{"formula": "transition state of the gas-phase ligand exchange Ti(N(CH3)2)2Cl2 + Si2H6 → TiH(N(CH3)2)Cl2 + CH3N(CH3)SiH2SiH3", "case": "singlet path", "xc": "ωB97X-D3(BJ)", "interatomic distance R(Ti-N) of the cleaving bond [angstrom]": 1.98, "breaking-bond Ti-N MBO": 0.78, "interatomic distance R(Si-H) of the cleaving bond [angstrom]": 1.55, "breaking-bond Si-H MBO": 0.63, "Ti-H distance (forming bond) [angstrom]": 1.97, "Mayer bond order of the forming Ti-H bond": 0.29}
{"formula": "the transition state of the gas-phase reaction Ti(N(CH3)2)4 + SiH3NHSiH3 → Ti(N(SiH3)2)(N(CH3)2)3 + HN(CH3)2", "case": "singlet path, step 2 of 2; second reactant: a molecular model of an imide bridge; surface modeled: silicon nitride", "xc": "ωB97X-D3(BJ)", "scissile Ti–N bond distance [angstrom]": 2.11, "MBO of the Ti–N bond that breaks in the reaction": 0.57, "scissile H–N bond distance [angstrom]": 1.51, "MBO of the H–N bond that breaks in the reaction": 0.30, "d(Ti–N) for the bond formed by the reaction [angstrom]": 3.25, "Ti-N Mayer bond order (bond formed by the reaction)": 0.09}